Relaxed structures from a DFT study of the reaction GaCH3* → Ga* + CH3* (decomposition of an adsorbed fragment; the group's CH3 moves to a surface Ge atom that is bonded to its site) bridging neighbouring atoms of two dimers in one row (Si and Si) on otherwise clean Si0.5Ge0.5(001)-2×1, strained to the lattice of Si (−2.0%)

They can include metastable forms and reference structures, such as a clean host or a free molecule. Learned potentials proposed many of the starting structures, and made any amorphous part.

A slab (CGaGe56H35Si56), relaxed in r2SCAN+rVV10 with the first 64 atoms held:
149
Lattice="15.3748 0 0 0 15.3748 0 0 0 25" pbc="T T F"
H 1.922 0.803 6.033
H 5.766 0.766 6
H 9.609 0.803 6.033
H 13.453 0.766 6
H 1.922 3.04 6.033
H 9.609 3.04 6.033
H 5.766 3.078 6
H 13.453 3.078 6
H 1.922 4.647 6.033
H 5.766 4.647 6.033
H 9.609 4.61 6
H 13.453 4.61 6
H 1.922 6.884 6.033
H 5.766 6.884 6.033
H 9.609 6.921 6
H 13.453 6.921 6
H 1.922 8.453 6
H 5.766 8.453 6
H 9.609 8.453 6
H 13.453 8.491 6.033
H 13.453 10.728 6.033
H 1.922 10.765 6
H 5.766 10.765 6
H 9.609 10.765 6
H 1.922 12.335 6.033
H 5.766 12.335 6.033
H 9.609 12.297 6
H 13.453 12.335 6.033
H 1.922 14.571 6.033
H 5.766 14.571 6.033
H 9.609 14.609 6
H 13.453 14.571 6.033
Si 1.922 1.922 7.018
Ge 5.766 1.922 7.018
Si 9.609 1.922 7.018
Ge 13.453 1.922 7.018
Si 1.922 5.766 7.018
Si 5.766 5.766 7.018
Ge 9.609 5.766 7.018
Ge 13.453 5.766 7.018
Ge 1.922 9.609 7.018
Ge 5.766 9.609 7.018
Ge 9.609 9.609 7.018
Si 13.453 9.609 7.018
Si 1.922 13.453 7.018
Si 5.766 13.453 7.018
Ge 9.609 13.453 7.018
Si 13.453 13.453 7.018
Si 0 1.922 8.424
Ge 3.844 1.922 8.424
Si 7.687 1.922 8.424
Ge 11.531 1.922 8.424
Ge 0 5.766 8.424
Si 3.844 5.766 8.424
Ge 7.687 5.766 8.424
Ge 11.531 5.766 8.424
Ge 0 9.609 8.424
Si 3.844 9.609 8.424
Si 7.687 9.609 8.424
Si 11.531 9.609 8.424
Ge 0 13.453 8.424
Ge 3.844 13.453 8.424
Si 7.687 13.453 8.424
Si 11.531 13.453 8.424
Si 7.677 -0.001 9.793
Si 15.315 0.029 9.816
Ge 7.675 3.815 9.83
Si 11.571 3.844 9.831
Ge 15.303 3.817 9.846
Si 3.881 3.877 9.805
Ge 3.856 7.687 9.802
Ge 7.684 7.716 9.84
Ge 11.541 7.711 9.837
Si 15.341 7.687 9.815
Ge 3.881 11.501 9.838
Si 7.714 11.529 9.769
Si 11.555 11.538 9.768
Si 15.366 11.529 9.824
Ge 11.544 15.341 9.865
Ge 3.841 15.373 9.884
Si 1.887 7.733 11.095
Si 1.909 11.513 11.136
Si 9.636 11.537 11.088
Si 1.844 0.038 11.153
Ge 1.94 3.82 11.162
Ge 9.644 3.826 11.195
Si 9.612 7.723 11.181
Si 9.562 15.338 11.168
Ge 5.755 3.839 11.313
Si 13.411 3.81 11.303
Ge 5.757 7.695 11.325
Ge 13.479 7.705 11.313
Ge 5.847 11.541 11.28
Ge 13.457 11.546 11.263
Ge 5.803 15.364 11.329
Si 13.467 15.366 11.307
Si 9.745 9.649 12.442
Si 9.601 1.865 12.514
Ge 1.983 5.847 12.514
Si 1.988 9.6 12.469
Si 9.573 13.408 12.481
Ge 1.91 13.455 12.507
Si 1.916 1.899 12.557
Ge 9.657 5.813 12.574
Si 13.419 1.906 12.692
Si 13.401 9.637 12.721
Si 13.466 13.465 12.715
Ge 5.748 1.923 12.82
Ge 13.371 5.728 12.762
Ge 5.79 5.764 12.804
Ge 5.789 9.632 12.777
Ge 5.832 13.433 12.83
Si 0.045 9.634 13.92
Si 7.917 9.645 13.861
Si 0.022 5.711 14.027
Si 3.743 9.678 14.037
Ge 11.447 13.262 14.002
Ge 0.009 1.801 14.076
Ge 7.816 1.781 14.125
Si 3.711 2.003 14.088
Ge 11.455 2.037 14.066
Ge 11.457 9.609 14.103
Si 3.77 13.308 14.066
Si 0.033 13.529 14.075
Si 7.871 13.499 14.109
Ge 3.778 5.701 14.162
Ge 11.411 5.825 14.238
Ge 7.781 5.87 14.216
Si 1.047 3.78 14.827
Si 0.931 7.682 14.769
Si 1.042 11.565 14.772
Ge 2.873 15.323 14.902
Ge 10.547 15.324 14.862
Ge 8.803 3.823 15.022
Si 8.584 11.515 15.136
Si 8.649 7.848 15.22
Si 3.259 7.742 15.28
Si 11.098 3.849 15.63
Ge 3.304 11.495 15.625
Si 8.269 15.294 15.616
Ge 3.286 3.791 15.713
Ge 11.052 11.483 15.712
Ge 0.485 15.315 15.703
Ge 11.11 7.778 15.766
Ga 7.853 9.716 16.615
C 3.66 7.812 17.114
H 4.745 7.772 17.243
H 3.225 6.961 17.641
H 3.296 8.737 17.565

A slab (CGaGe56H38Si56, net moment 1 μB), relaxed in r2SCAN+rVV10 with the first 64 atoms held:
152
Lattice="15.3748 0 0 0 15.3748 0 0 0 25" pbc="T T F"
H 1.922 0.803 6.033
H 5.766 0.766 6
H 9.609 0.803 6.033
H 13.453 0.766 6
H 1.922 3.04 6.033
H 9.609 3.04 6.033
H 5.766 3.078 6
H 13.453 3.078 6
H 1.922 4.647 6.033
H 5.766 4.647 6.033
H 9.609 4.61 6
H 13.453 4.61 6
H 1.922 6.884 6.033
H 5.766 6.884 6.033
H 9.609 6.921 6
H 13.453 6.921 6
H 1.922 8.453 6
H 5.766 8.453 6
H 9.609 8.453 6
H 13.453 8.491 6.033
H 13.453 10.728 6.033
H 1.922 10.765 6
H 5.766 10.765 6
H 9.609 10.765 6
H 1.922 12.335 6.033
H 5.766 12.335 6.033
H 9.609 12.297 6
H 13.453 12.335 6.033
H 1.922 14.571 6.033
H 5.766 14.571 6.033
H 9.609 14.609 6
H 13.453 14.571 6.033
Si 1.922 1.922 7.018
Ge 5.766 1.922 7.018
Si 9.609 1.922 7.018
Ge 13.453 1.922 7.018
Si 1.922 5.766 7.018
Si 5.766 5.766 7.018
Ge 9.609 5.766 7.018
Ge 13.453 5.766 7.018
Ge 1.922 9.609 7.018
Ge 5.766 9.609 7.018
Ge 9.609 9.609 7.018
Si 13.453 9.609 7.018
Si 1.922 13.453 7.018
Si 5.766 13.453 7.018
Ge 9.609 13.453 7.018
Si 13.453 13.453 7.018
Si 0 1.922 8.424
Ge 3.844 1.922 8.424
Si 7.687 1.922 8.424
Ge 11.531 1.922 8.424
Ge 0 5.766 8.424
Si 3.844 5.766 8.424
Ge 7.687 5.766 8.424
Ge 11.531 5.766 8.424
Ge 0 9.609 8.424
Si 3.844 9.609 8.424
Si 7.687 9.609 8.424
Si 11.531 9.609 8.424
Ge 0 13.453 8.424
Ge 3.844 13.453 8.424
Si 7.687 13.453 8.424
Si 11.531 13.453 8.424
Si 7.669 0.001 9.793
Si 15.322 0.031 9.813
Ge 7.669 3.816 9.838
Si 11.585 3.847 9.838
Ge 15.321 3.812 9.844
Si 3.883 3.869 9.796
Ge 3.84 7.686 9.806
Ge 7.665 7.715 9.845
Ge 11.547 7.711 9.838
Si 15.355 7.686 9.815
Si 0.004 11.532 9.818
Ge 3.873 11.505 9.835
Si 7.695 11.528 9.77
Si 11.559 11.537 9.769
Ge 11.543 15.342 9.867
Ge 3.836 15.372 9.878
Si 1.882 7.71 11.12
Si 1.912 11.492 11.141
Si 9.627 11.541 11.072
Si 1.847 0.023 11.153
Ge 1.959 3.812 11.153
Ge 9.649 3.82 11.191
Si 9.607 7.708 11.166
Si 9.555 15.344 11.167
Si 13.471 0.013 11.299
Si 13.431 3.824 11.308
Ge 5.745 3.852 11.322
Ge 5.737 7.694 11.333
Ge 13.488 7.7 11.308
Ge 5.829 11.536 11.289
Ge 13.469 11.557 11.256
Ge 5.794 15.364 11.327
Si 9.68 9.644 12.413
Si 1.919 1.89 12.536
Si 9.591 1.866 12.528
Ge 1.944 5.795 12.504
Si 1.965 9.595 12.475
Ge 1.907 13.44 12.501
Si 9.541 13.407 12.466
Ge 9.627 5.805 12.572
Si 13.438 1.921 12.7
Si 13.514 9.643 12.701
Si 13.512 13.485 12.7
Ge 5.717 1.924 12.814
Ge 13.457 5.737 12.781
Ge 5.736 5.772 12.827
Ge 5.748 9.628 12.793
Ge 5.805 13.437 12.831
Si 7.883 9.64 13.869
Ge 11.456 13.432 13.927
Si 0.122 9.605 13.957
Ge 11.492 9.618 13.964
Ge 0.037 1.848 14.063
Ge 7.784 1.79 14.124
Si 3.69 2.017 14.092
Ge 11.465 2.071 14.072
Si 0.101 5.825 14.058
Si 3.695 9.659 14.062
Si 3.749 13.305 14.077
Si 7.848 13.474 14.108
Si 0.051 13.566 14.087
Ge 3.706 5.733 14.169
Ge 11.442 5.693 14.173
Ge 7.751 5.9 14.206
Si 1.014 3.847 14.85
Si 1.011 11.587 14.792
Ge 10.493 0.033 14.896
Ge 2.86 15.332 14.897
Ge 8.753 3.84 15.01
Si 0.75 7.745 15.254
Si 3.153 7.748 15.326
Ge 10.857 7.74 15.34
Si 8.382 11.489 15.257
Ge 10.814 11.524 15.278
Si 8.416 7.89 15.37
Ge 3.279 11.497 15.637
Si 8.218 15.289 15.61
Ge 3.265 3.804 15.715
Si 11.056 3.838 15.668
Ge 0.476 15.362 15.704
H 0.135 7.787 16.613
Ga 7.204 9.735 16.602
H 11.446 11.557 16.677
H 11.44 7.868 16.757
H 4.847 7.702 17.137
C 3.756 7.761 17.109
H 3.452 8.677 17.62
H 3.353 6.904 17.652

A slab (CGaGe56H35Si56), relaxed in r2SCAN+rVV10 with the first 64 atoms held:
149
Lattice="15.3748 0 0 0 15.3748 0 0 0 25" pbc="T T F"
H 1.922 0.803 6.033
H 5.766 0.766 6
H 9.609 0.803 6.033
H 13.453 0.766 6
H 1.922 3.04 6.033
H 9.609 3.04 6.033
H 5.766 3.078 6
H 13.453 3.078 6
H 1.922 4.647 6.033
H 5.766 4.647 6.033
H 9.609 4.61 6
H 13.453 4.61 6
H 1.922 6.884 6.033
H 5.766 6.884 6.033
H 9.609 6.921 6
H 13.453 6.921 6
H 1.922 8.453 6
H 5.766 8.453 6
H 9.609 8.453 6
H 13.453 8.491 6.033
H 13.453 10.728 6.033
H 1.922 10.765 6
H 5.766 10.765 6
H 9.609 10.765 6
H 1.922 12.335 6.033
H 5.766 12.335 6.033
H 9.609 12.297 6
H 13.453 12.335 6.033
H 1.922 14.571 6.033
H 5.766 14.571 6.033
H 9.609 14.609 6
H 13.453 14.571 6.033
Si 1.922 1.922 7.018
Ge 5.766 1.922 7.018
Si 9.609 1.922 7.018
Ge 13.453 1.922 7.018
Si 1.922 5.766 7.018
Si 5.766 5.766 7.018
Ge 9.609 5.766 7.018
Ge 13.453 5.766 7.018
Ge 1.922 9.609 7.018
Ge 5.766 9.609 7.018
Ge 9.609 9.609 7.018
Si 13.453 9.609 7.018
Si 1.922 13.453 7.018
Si 5.766 13.453 7.018
Ge 9.609 13.453 7.018
Si 13.453 13.453 7.018
Si 0 1.922 8.424
Ge 3.844 1.922 8.424
Si 7.687 1.922 8.424
Ge 11.531 1.922 8.424
Ge 0 5.766 8.424
Si 3.844 5.766 8.424
Ge 7.687 5.766 8.424
Ge 11.531 5.766 8.424
Ge 0 9.609 8.424
Si 3.844 9.609 8.424
Si 7.687 9.609 8.424
Si 11.531 9.609 8.424
Ge 0 13.453 8.424
Ge 3.844 13.453 8.424
Si 7.687 13.453 8.424
Si 11.531 13.453 8.424
Si 7.668 0.001 9.791
Si 15.323 0.03 9.811
Ge 7.666 3.818 9.836
Si 11.583 3.848 9.838
Ge 15.323 3.812 9.842
Si 3.883 3.869 9.794
Ge 3.834 7.685 9.809
Ge 11.546 7.712 9.84
Si 15.356 7.686 9.816
Si 0.007 11.531 9.818
Ge 3.874 11.505 9.833
Si 7.699 11.528 9.773
Si 11.559 11.537 9.772
Ge 7.665 7.716 9.85
Ge 11.543 15.342 9.865
Ge 3.837 15.372 9.875
Si 1.85 0.023 11.149
Si 1.877 7.709 11.131
Si 1.914 11.491 11.141
Si 9.632 11.548 11.083
Ge 1.96 3.808 11.153
Ge 9.647 3.824 11.19
Si 9.612 7.716 11.178
Si 9.554 15.348 11.162
Si 13.472 0.01 11.295
Ge 5.742 3.848 11.319
Si 13.433 3.816 11.303
Ge 5.732 7.691 11.334
Ge 13.488 7.699 11.307
Ge 5.829 11.54 11.285
Ge 13.47 11.557 11.256
Ge 5.792 15.365 11.323
Si 9.67 9.654 12.433
Si 1.918 1.886 12.534
Si 9.589 1.869 12.52
Ge 1.946 5.791 12.514
Si 1.965 9.596 12.486
Ge 1.909 13.441 12.497
Si 9.534 13.416 12.474
Ge 9.613 5.814 12.584
Si 13.439 1.915 12.696
Si 13.512 9.642 12.699
Si 13.517 13.485 12.696
Ge 5.716 1.923 12.812
Ge 13.458 5.73 12.77
Ge 5.731 5.764 12.825
Ge 5.738 9.631 12.786
Ge 5.802 13.441 12.828
Si 7.861 9.64 13.871
Ge 11.466 13.42 13.927
Si 0.109 9.607 13.966
Ge 11.507 9.587 13.983
Ge 0.037 1.842 14.058
Ge 7.784 1.787 14.117
Si 3.689 2.018 14.09
Ge 11.46 2.05 14.057
Si 0.087 5.817 14.065
Si 3.698 9.663 14.068
Si 3.748 13.305 14.074
Si 7.837 13.486 14.108
Si 0.056 13.566 14.082
Ge 3.71 5.722 14.176
Ge 11.454 5.656 14.171
Ge 7.734 5.898 14.218
Si 1.009 11.585 14.793
Ge 10.495 0.015 14.892
Si 1.005 3.843 14.852
Ge 2.859 15.332 14.895
Ge 8.751 3.837 15.006
Si 0.775 7.738 15.2
Si 8.364 11.496 15.243
Si 3.17 7.745 15.326
Ge 10.81 11.514 15.28
Ge 10.859 7.704 15.351
Si 8.4 7.891 15.372
Ge 3.279 11.501 15.639
Si 8.218 15.294 15.615
Ge 3.258 3.797 15.72
Si 11.056 3.808 15.66
Ge 0.476 15.359 15.703
Ga 7.187 9.741 16.592
H 4.86 7.668 17.137
C 3.771 7.758 17.109
H 3.49 8.685 17.611
H 3.344 6.916 17.658
